First-principles data

Task: estimate the PET-OMAD-S (machine-learned potential) result for the hafnium tungsten oxide HfWO5 (space group Pm).
Answer: lowest optical phonon frequency at Γ (imaginary shown as negative) -79.28 cm-1

Q: What does optB88-vdW give for the lead gold tantalum oxide Pb2AuTaO6 (space group Fm-3m)?
A: The electronic density of states near the Fermi level (within about 0.2 eV) is 0.270 states/eV per atom.

Q: What does revPBE give for the lutetium zinc indium carbide Lu6ZnInC2 (space group P4/mmm) (remark: doubtful: it includes the strain energy of another functional's geometry)?
A: The E_form is -0.42 eV per atom.

Task: estimate the PBEsol result for SrPbSiGeO6 (space group Pmmm) (+1.5% equibiaxial strain in (001)).
Answer: average volume per atom 10.8 Å3/atom

Task: estimate the AM05 result for the lanthanum silver oxide LaAgO2 (space group R-3m) (under an applied pressure of 10 GPa).
Answer: average volume per atom 17.8 Å3/atom

Task: estimate the PBE+D3 result for Ca3AsCl3 (space group Pm-3m).
Answer: hole effective mass mh* harmonically averaged over directions 0.398 m_e

Task: estimate the r2SCAN+D3(BJ) result for ZrSeS (space group P3m1) (with the lattice vectors of SnSeS).
Answer: hole effective mass mh* harmonically averaged over directions 0.348 m_e

Q: What does HSE06@PBE give for the bismuth niobium bromide BiNbBr8 (space group C2/m) ((001)-plane biaxial strain: +1.5%, cell clamped out of plane)?
A: The calculated band-gap energy is 1.42 eV.

Task: estimate the PBEsol result for the tantalum vanadium germanide Ta3V7Ge6 (space group P-62m) (+1.5% equibiaxial strain in (10-10)).
Answer: unit cell dimension c 5.001 Å, crystallographic density Dx 9.443 g/cm³, average nearest-neighbor distance 2.514 Å, minimum first-shell coordination distance d_min of Ta 2.585 Å, distance from Ta to its farthest first-shell neighbor 3.258 Å and out-of-plane strain ε⊥ for the (10-10) orientation -0.934 %

Q: What does PBE+D3(BJ) give for tin(IV) selenide (space group P6_3mc) (with the lattice vectors of SnS2)?
A: The second-order elastic constant C44 is 22.09 GPa.

Q: What does LDA give for GaB3N2P2 (space group Imm2) (+0.8% equibiaxial strain in (010))?
A: The total energy per atom referenced to zero strain is 1.753 meV/atom and the half-trace of the in-plane stress tensor (compression negative) is 2.541 GPa.

Task: estimate the PBEsol result for the Ni-Ga-Al compound Ni4GaAl7 (space group R3m).
Answer: crystallographic density Dx 4.599 g/cm³, average nearest-neighbor distance 2.434 Å, cell parameter a 3.976 Å, unit cell dimension c 39.04 Å and mean distance d_avg of the 8 nearest atoms from the Ni site 2.437 Å